DFT results

1. TiSSe, sheet, +2% in-plane biaxial strain: GFN1-xTB (tight binding) lowest optical phonon at the zone centre (negative if imaginary) 155.3 cm⁻¹
2. WSSe, sheet, +1.5% in-plane biaxial strain: Stillinger-Weber (force field) lowest optical phonon at the zone centre (negative if imaginary) 200.9 cm⁻¹
3. trigonal ordered HgS0.5Te0.5 in #156: PET-MAD-S 1.6+D3(BJ) (machine-learned potential) lowest optical phonon at the zone centre (negative if imaginary) 21.15 cm⁻¹
4. rhombohedral TiLuSc2O6 in #155: MACE-MPA-0 (machine-learned potential) lowest optical phonon at the zone centre (negative if imaginary) -228.0 cm⁻¹
5. cubic sodium bismuthide: GGA-PBEsol lowest optical phonon at the zone centre (negative if imaginary) 77.41 cm⁻¹
6. hexagonal ordered W0.5Mo0.5SSe in #187: vdW-DF lowest optical phonon at the zone centre (negative if imaginary) 24.13 cm⁻¹
7. trigonal ordered WSe0.5Te1.5 in #156: optB88-vdW lowest optical phonon at the zone centre (negative if imaginary) 18.80 cm⁻¹
8. rhombohedral ordered AlP0.5As0.5 in #160, uniaxially strained by -0.75% along [11-20]: GFN1-xTB (tight binding) lowest optical phonon at the zone centre (negative if imaginary) 65.34 cm⁻¹
9. ferroelectric orthorhombic zirconia, P = 7.5 GPa: GGA-PBEsol lowest optical phonon at the zone centre (negative if imaginary) 132.7 cm⁻¹, mean electronic relative permittivity 5.535, long-wavelength refractive index (mean over directions) 2.353 [expt.: ZrO2 (phase not stated) at ambient pressure: electronic permittivity 4.8 (from refractive index squared), refractive index 2.1 (at 633 nm)]
10. low quartz (silica), (0001)-plane biaxial strain: -2%: PET-OMAD-S+D3(BJ) (machine-learned potential) lowest optical phonon at the zone centre (negative if imaginary) 136.6 cm⁻¹
11. Ba2HfO4 in I4/mmm, at 4 GPa: GGA-PBE lowest optical phonon at the zone centre (negative if imaginary) 91.49 cm⁻¹, mean electronic relative permittivity 4.390
12. cubic titanium orthosilicate (TiSiO4) in #216: PBE+rVV10L lowest optical phonon at the zone centre (negative if imaginary) -33.87 cm⁻¹